orthorhombic Fe$_{3}$CoPt$_{3}$Ni$_{5}$ [Pmm2], +3% biaxial strain in the (001) plane, other dimensions held
functional: DFT (PBE)
density of states within about 0.4 eV of the Fermi level: 0.837 states/eV per atom
spin polarisation near the Fermi level: -56.56 %
largest spin moment on one atom: 3.121 μB

rhombohedral FeNi [R$\bar{3}$m]
functional: DFT (PBEsol)
mean Fermi velocity: 3.608 10⁵ m/s
spin polarisation near the Fermi level: -51.13 %
largest spin moment on one atom: 2.460 μB
experiment: Fe0.5Ni0.5 (alloy, Fm-3m): ordered moment 2.6 μB (for Fe, neutron diffraction and magnetometry)